First-principles data

With r²SCAN+rVV10 with HSE06 band edges, we obtain for the Ir (111)–HfO$_2$ (001) (tetragonal zirconia structure) interface an n-type Schottky barrier of 2.51 eV.